- amorphous InGaZnO$_{4}$, H atom (neighbours Zn at 1.63 Å (which has 3 O), Zn at 1.74 Å (3 O); nearest O at 2.91 and 2.92 Å; H at 2.21 Å) at an O vacancy holding two H (charge +1; as two H on metals; the missing O was bonded to 1 Ga and 3 Zn; nearest metals Zn at 1.8 Å, Zn at 1.9 Å, Zn at 2.6 Å, Ga at 3.1 Å and In at 3.4 Å): LAK on r2SCAN geometries (remark: a learned potential made the glass; the structure isn't a minimum in HSE06; this form is never the stable one in HSE06) isotropic hyperfine constant A$_{iso}$ of ¹H 104 MHz, ¹H HFCC (smallest-magnitude principal component) 101 MHz, ¹H hyperfine coupling tensor principal component (intermediate in magnitude) 102 MHz, largest-magnitude eigenvalue of the ¹H hyperfine matrix 109 MHz
- gaseous Al(CH3CH(CH2)CH3)3, 10 Pa in 100 Pa of N2: unimolecular rate theory on ωB97M-V//PBE0-D3(BJ) (remark: this method missed its lab check on main-group rates) log10 of the total unimolecular decomposition rate constant in s⁻¹ at 100 °C, one-step channels -1.9, log10 of the total unimolecular decomposition rate constant in s⁻¹ at 200 °C, one-step channels 1.4, log10 of the total unimolecular decomposition rate constant in s⁻¹ at 300 °C, one-step channels 3.6, log10 of the total unimolecular decomposition rate constant in s⁻¹ at 400 °C, one-step channels 5.1, onset temperature of one-step unimolecular decomposition, criterion k$_{tot}$ = 0.01 s⁻¹ 100 °C
- lone Ru adatom at a B-type step edge on the Ru(0001) surface: DFT (PBEsol) (remark: the same calculation in r2SCAN+rVV10 missed its lab check on metal adatoms; functionals disagree on its spin) adsorption energy at the base of the step, with respect to an isolated atom (negative means binding) -6.879 eV
- gas-phase reaction Ag(NMe2) → AgH + MeN=CH2: PBE0-D3(BJ) (remark: not checked against measurements) enthalpy of reaction at 298 K 42.9 kJ/mol, ΔS$_{rxn}$ at 298 K and 1 bar 142 J/(mol K)
- thermally activated (plasma-free) ALD of Al$_{3}$Ti on Al$_{3}$Ti(110) with Al termination, half-cycles in the order TiCl$_{4}$, AlH(CH$_{3}$)$_{2}$, doses: 10 Pa for 2 s then 100 Pa for 10 s, with 5 s purges: a mean-field microkinetic model on optB88-vdW//rev-vdW-DF2 (worse than guessing on published processes) (remark: this model missed its lab check; saturation is unsure, as dense layers rebuild the surface; the cycles deposit an excess of the co-reactant's metal, off the film's composition, with solid Al4C3 favoured; the amount may depend on the film's assumed reach; the co-reactant alone keeps depositing its own metal) net growth per cycle (GPC) of Al at 200 °C 20000 atoms/nm², net growth per cycle (GPC) of Ti at 200 °C 8.7 atoms/nm²
- ZnO, Si incorporated on the Zn sublattice (SiZn), charge state +2, free-carrier scattering neglected, defect concentration 1 × 10²⁰ cm⁻³: PBEsol (partly with r2SCAN force constants) + T-matrix and Boltzmann transport (remark: the same calculation in r2SCAN missed its lab check on dopants that give free carriers; the defect's scattering is probably a little low) average phonon-defect scattering rate at 1.5 THz due to force-constant changes only 1.7 ns⁻¹, average phonon-defect scattering rate at 2 THz due to force-constant changes only 6.0 ns⁻¹, average phonon-defect scattering rate at 3 THz due to force-constant changes only 61 ns⁻¹, average phonon-defect scattering rate at 4 THz due to force-constant changes only 68 ns⁻¹
- α-cristobalite SiO$_{2}$(101) surface with 4.9 single silanol groups/nm², reaction O-GaMe2* + NH2 → O-GaMe(CH2)* + NH3 (hydrogen abstraction by a radical; following O-H* + GaMe3 → O-GaMe2* + CH4; the grafted Ga is bonded to one O and one OH of the surface), periodic cell with a 1.63 nm² cross section: transition-state theory on r2SCAN+rVV10 (remark: not checked against measurements; a lower path may exist; depends by tenths of an eV on whether the radical is hydrogen-bonded; depends on whether the radical takes a hydrogen bond) log10 of the barrier-crossing rate in s⁻¹ per vacant site from the gas phase at 100 °C and 1 Torr 1.7, log10 of the barrier-crossing rate in s⁻¹ per vacant site from the gas phase at 200 °C and 1 Torr 1.9, log10 of the barrier-crossing rate in s⁻¹ per vacant site from the gas phase at 300 °C and 1 Torr 2.1, log10 of the barrier-crossing rate in s⁻¹ per vacant site from the gas phase at 400 °C and 1 Torr 2.2, log10 surface reaction rate constant (s⁻¹, from the adsorbed state, 100 °C) 4.9, log10 surface reaction rate constant (s⁻¹, from the adsorbed state, 200 °C) 6.5
- GaSb, Si incorporated on the Sb sublattice (SiSb): r2SCAN+rVV10 with HSE06 band edges + a hydrogenic model with r2SCAN's band mass (remark: an unsure finite-size correction; spin-orbit coupling matters here, and is left out; this method missed its lab check) (0/−1) acceptor level above the valence band 0.02 eV, (0/−1) acceptor level below the conduction band 0.86 eV; vs measured: GaSb (F-43m): defect level above the valence band 0.0094 eV (for Si, acceptor), defect level above the valence band 0.0094 eV (for Si, acceptor, Sb site)
- bare Rh(111), C atom (in C5H5Mg; bonded to H, 2 C and Mg; one of 5 alike) of reacted MgCp2 (split into C5H5Mg (on Rh) and C5H5 (on Rh)), coverage 1.01 per nm²: r2SCAN ΔSCF on r2SCAN+rVV10 geometries (remark: not checked against measurements; other products may be lower; a charge-transfer final state, so the main line may lie higher) core-level C 1s binding-energy shift (relative to C bonded to H, 2 C and Mg in gaseous MgCp2, after adding the adsorbate-free surface's work function) -0.68 eV, final-state (screening) part of the C 1s shift (relative to C bonded to H, 2 C and Mg in gaseous MgCp2, after adding the adsorbate-free surface's work function) -1.55 eV
- a bilayer of PtSSe (S-Pt-Se from the bottom) on H-MoTe2 in AbA CbA stacking, sites lettered from the bottom, anions in capitals, strained to a common lattice: rev-vdW-DF2 (remark: not checked against measurements) electrostatic potential jump from the vacuum below to the vacuum above 206.7 mV, interlayer shear mode frequency in the rigid-layer approximation 19.4 cm⁻¹, layer-breathing mode (LBM) frequency for rigid layers 23.6 cm⁻¹
- the gas-phase dissociative ionization e⁻ + VO2Br → VO2⁺ + Br + 2 e⁻: ωB97M-V//ωB97X-D3(BJ) (remark: not checked against measurements) reaction threshold energy from thermochemistry at 0 K 12.15 eV
- Si dangling bond (backed by two Si and one O) near the interface of SiO2 on Si(001) (model 3), 0.7 Å into the Si from interface 2, total charge 0, reaction: Si• + HF → Si-F + H: DFT (r2SCAN) (remark: one path at one site in one model; the released atom ends up bonded, not free; not checked against measurements) initial-state energy on the reaction path, measured from the bare neutral dangling bond and isolated HF 0.27 eV, relative energy of the final state (zero: separated neutral dangling bond and HF gas molecule) -0.65 eV, reaction energy ΔE$_{r}$ with non-interacting reactants and non-interacting products 0.16 eV
- Au (Fm$\bar{3}$m), free-standing 0.95 nm thick (111) film, at 300 K, for charge transport in the [1$\bar{2}$1] direction in a slab of 4 atomic planes: RPBE on rescaled r2SCAN geometries (remark: not checked against measurements) ballistic conductance per unit width for a Fermi level shift of -0.2 eV 10.2 G₀/nm, ballistic conductance per unit width for a Fermi level shift of -0.1 eV 10.3 G₀/nm, ballistic conductance per unit width for a Fermi level shift of +0.1 eV 10.8 G₀/nm, ballistic conductance per unit width for a Fermi level shift of +0.2 eV 10.8 G₀/nm
- loss of one H atom from adsorbed HCN to the Co(0001) surface, leaving CN* and H*: harmonic transition-state theory on optB88-vdW//rev-vdW-DF2 (remark: the same calculation in rev-vdW-DF2 missed its lab check on barriers) log10 k$_{f}$(200 °C) in s⁻¹ 4.9, log10 k$_{f}$(300 °C) in s⁻¹ 6.4, log10 k$_{f}$(400 °C) in s⁻¹ 7.5, common logarithm of the rate constant of the back reaction in s⁻¹ per site, at 300 °C and unit coverages 5.7, base-10 logarithm of the reactive sticking coefficient at 300 °C 0.0
- the gas-phase dissociative ionization e⁻ + MoCl3(PMe3) → MoCl2(PMe3)⁺ + Cl + 2 e⁻: ωB97M-V//ωB97X-D3(BJ) (remark: not checked against measurements; a ground state's spin is unsure) reaction threshold energy from thermochemistry at 0 K 10.50 eV
- anosovite-type Ta$_{3}$N$_{5}$, O in an interstitial position ($\mathrm{O_{i}}$), Δμ$_{i}$ = 0 for all elements, relative to the elemental phases: hybrid DFT (HSE06) (remark: a lower state may be missing; not checked against measurements) formation energy (E$_{F}$ = E$_{g}$/2) -0.57 eV, thermodynamically stable charge state at E$_{F}$ = E$_{VBM}$ + E$_{g}$/2 0.00 e, defect formation energy at the valence band maximum (q = 0) -0.57 eV, defect formation energy at the valence band maximum (q = -2) 2.96 eV
- TaSi$_{2}$ (P6$_{2}$22), Ta-on-Si antisite (TaSi): r2SCAN + dilute-defect thermodynamics with r2SCAN vibrations (remark: not checked against measurements) lg c$_{d}$ at thermal equilibrium, 400 °C, stoichiometric material, c$_{d}$ per lattice site -23.7, log10 of the equilibrium defect site fraction (per lattice site) at 400 °C, 0.2 at.% Si excess -42.2, log10 of the equilibrium defect site fraction (per lattice site) at 400 °C, 0.2 at.% Ta excess -2.7
- BH⁻ formation through loss of neutral CO in DEA to gaseous BH(CO): CCSD(T)//ωB97X-D3(BJ) (remark: not checked against measurements) reaction threshold energy from thermochemistry at 0 K 1.49 eV
- gaseous TiCl4(NCMe)⁻, doublet, in loosely held pieces, anion of: (acetonitrile)tetrachlorotitanium: ωB97X-D3(BJ) net Hirshfeld charge on the Ti atom 0.27 e, Hirshfeld partial charge on each chlorine atom -0.29 e, Hirshfeld spin on Ti 0.89, Hirshfeld atomic spin population of each Cl 0.03
- [Fe(H$_{2}$O)$_{6}$]³⁺(aq) + C$_{3}$H$_{2}$O$_{4}$²⁻(aq) ⇌ [Fe(C$_{3}$H$_{2}$O$_{4}$)(H$_{2}$O)$_{4}$]⁺(aq) + 2 H$_{2}$O, ligand, in any protonation state: malonate: ωB97M-V/SMD//B3LYP-D4 with 12 explicit outer waters (remark: this method missed its lab check; the method's mean absolute error on like measurements is 1.8 log units) log10 of the stability constant at 25 °C 12.4, standard reaction Gibbs energy at 25 °C -70.7 kJ/mol
- In3AlAs4 (P-43m), Na on Al's site, an ordered alloy, in the growth that favours it most, with chemical potentials relative to the elements of -0.9 eV for Na and -1.09 eV for Al: r2SCAN+rVV10 with HSE06 band edges + a polaron self-interaction correction (remark: not converged with the cell's size; not checked against measurements) defect formation energy at the valence band maximum (q = -1) 2.64 eV, formation energy (E$_{F}$ = E$_{g}$/2) 2.12 eV
- gaseous PdCl, name: palladium monochloride: ωB97M-V//ωB97X-D3(BJ) proportion of Pd 4d character in the extra electron's orbital in the optimised anion structure 71 %, proportion of Cl 3p character in the extra electron's orbital in the optimised anion structure 14 %, proportion of Pd 5s character in the extra electron's orbital in the optimised anion structure 9 %, share of the attached electron's orbital in the relaxed anion not accounted for by the isolated atoms' occupied shells 6 %, root-mean-square radius of the excess electron's orbital at the optimized anion geometry 1.5 Å
- gas-phase dissociative electron attachment e⁻ + MgH(OEt) → Mg(OEt)⁻ + H: ωB97M-V//ωB97X-D3(BJ) (remark: not checked against measurements) reaction threshold energy from thermochemistry at 0 K 1.81 eV
- amorphous Al$_{2}$O$_{3}$ with 7.2 OH per 100 Å² of surface, reaction [C2H3O2]* + MoF6 → F* + [C2H3O2]MoF5* at a full inhibitor layer of acetic acid (bound by AcOH + OH* → C2H3O2* + H2O; 5.4 per nm²), less one molecule per cell,, surface cell area 1.11 nm², p = 10 Pa: transition-state theory on HSE06-D3(BJ)//r2SCAN+rVV10 (remark: not checked against measurements; from a constrained structure, not a true saddle; one patch of a glass that a learned potential made; the product can fall back, so it assumes a further step that takes 1 s; the reference layer relaxed to a lower form; the slab has a lower form; with estimated vibrations) base-10 logarithm of the per-site net rate in s⁻¹ at 250 °C, assuming no competing reactions -14.3, base-10 logarithm of the per-site net rate in s⁻¹ at 400 °C, assuming no competing reactions -13.9, base-10 logarithm of the per-site net rate in s⁻¹ at 550 °C, assuming no competing reactions -13.7